Simulation summary

At the rev-vdW-DF2 level, Sn in place of one Pt atom 2.3 Å below the Pt(111) surface shows a h_Sn above the clean-surface top atomic plane of -2.15 Å, an off-site displacement of Sn of 0.16 Å, a shortest Sn–Pt distance of 2.77 Å, a Bader charge on Sn of 1.23 e and a max. host atom displacement of 0.10 Å.

At the rev-vdW-DF2 level, a substitutional Sn atom in the top layer of Pd(111) shows a h_Sn above the clean-surface top atomic plane of 0.07 Å, an off-site displacement of Sn of 0.07 Å, a shortest Sn–Pd distance of 2.77 Å, a Bader charge on Sn of 0.76 e and a max. host atom displacement of 0.04 Å.

At the rev-vdW-DF2 level, one Sn atom replacing one Al atom 4.0 Å under the Al-terminated (110) face of Al3Ta shows a h_Sn above the clean-surface top atomic plane of -3.93 Å, an off-site displacement of Sn of 0.04 Å, a shortest Sn–Ta distance of 2.75 Å, a shortest Sn–Al distance of 2.91 Å, a Bader charge on Sn of -0.72 e and a max. host atom displacement of 0.09 Å.

According to rev-vdW-DF2, Sn substituting for one Ir atom at a depth of 3.5 Å in Si-terminated IrSi(011) (indices refer to a cell with b < a < c) (remark: a whole plane shifted sideways, so it may depend on the slab's size; metastable, as a structure with a displaced host atom lies lower) has a h_Sn above the clean-surface top atomic plane of -3.29 Å, an off-site displacement of Sn of 0.24 Å, a shortest Sn–Si distance of 2.63 Å, a shortest Sn–Ir distance of 2.70 Å, a Bader charge on Sn of 0.65 e and a max. host atom displacement of 0.55 Å.

At the rev-vdW-DF2 level, a single Sn dopant replacing a host atom 2.1 Å under the Mo(110) surface shows a h_Sn above the clean-surface top atomic plane of -2.12 Å, an off-site displacement of Sn of 0.01 Å, a shortest Sn–Mo distance of 2.79 Å, a Bader charge on Sn of -0.10 e and a max. host atom displacement of 0.16 Å.

At the rev-vdW-DF2 level, one Sn atom replacing one Si atom 4.5 Å under the Si-terminated (111) face of CoSi2 shows a h_Sn above the clean-surface top atomic plane of -4.47 Å, an off-site displacement of Sn of 0.07 Å, a shortest Sn–Co distance of 2.44 Å, a shortest Sn–Si distance of 2.75 Å, a Bader charge on Sn of 0.52 e and a max. host atom displacement of 0.23 Å.

According to rev-vdW-DF2, Sn in place of one Mo atom 3.1 Å below the Si-terminated tetragonal MoSi2(112) surface (remark: metastable, as a structure with a displaced host atom lies lower) has a h_Sn above the clean-surface top atomic plane of -2.69 Å, an off-site displacement of Sn of 0.39 Å, a shortest Sn–Si distance of 2.76 Å, a shortest Sn–Mo distance of 2.96 Å, a Bader charge on Sn of 0.33 e and a max. host atom displacement of 1.10 Å.

According to rev-vdW-DF2, one Sn atom replacing one Si atom 1.9 Å under the Si-terminated (10-12) face of TaSi2 has a h_Sn above the clean-surface top atomic plane of -1.80 Å, an off-site displacement of Sn of 0.10 Å, a shortest Sn–Si distance of 2.66 Å, a shortest Sn–Ta distance of 2.68 Å, a Bader charge on Sn of -0.19 e and a max. host atom displacement of 0.41 Å.

At the rev-vdW-DF2 level, Sn in place of one Ru atom 3.9 Å below the stepped Ru(10-15) surface shows a h_Sn above the clean-surface top atomic plane of -3.82 Å, an off-site displacement of Sn of 0.06 Å, a shortest Sn–Ru distance of 2.70 Å, a Bader charge on Sn of 0.60 e and a max. host atom displacement of 0.16 Å.

At the rev-vdW-DF2 level, a substitutional Sn atom in the top layer of Rh(110) shows a h_Sn above the clean-surface top atomic plane of 0.33 Å, an off-site displacement of Sn of 0.33 Å, a shortest Sn–Rh distance of 2.73 Å, a Bader charge on Sn of 0.56 e and a max. host atom displacement of 0.04 Å.

According to rev-vdW-DF2, Sn in place of one Mo atom 1.5 Å below the Si-terminated Mo3Si(110) surface (Sn relaxes off the site) has a h_Sn above the clean-surface top atomic plane of 0.12 Å, an off-site displacement of Sn of 1.65 Å, a shortest Sn–Si distance of 2.50 Å, a shortest Sn–Mo distance of 2.85 Å, a Bader charge on Sn of -0.10 e and a max. host atom displacement of 0.34 Å.

According to rev-vdW-DF2, Sn in place of one Co atom 0.2 Å below the Al/Co-terminated CoAl(110) surface (Sn relaxes off the site) (remark: metastable, as the impurity lies lower away from the site) has a h_Sn above the clean-surface top atomic plane of 1.12 Å, an off-site displacement of Sn of 1.32 Å, a shortest Sn–Al distance of 2.81 Å, a shortest Sn–Co distance of 3.01 Å, a Bader charge on Sn of -0.40 e and a max. host atom displacement of 0.14 Å.